First-principles data

HSE predicts that Nd8(CN2)3N6 in P21/m (remark: 4f levels left out) has a theoretical VBM–CBM gap of 2.15 eV.